Simulation summary

We ran rev-vdW-DF2 on a neutral vacant copper site (16-fold site) in Cu5 Sc1 (F-43m) (48-atom cell) (remark: doubtful: a label or description may not fit the structure that was computed) and found that its density of states within about 0.4 eV of the Fermi level is 0.514 states/eV per atom. We ran DFT-HSE06 on a neutral Si vacancy (next to 2 C) in Si2C (I-4m2) (54-atom cell) and found that its density of states within about 0.4 eV of the Fermi level is 0.089 states/eV per atom.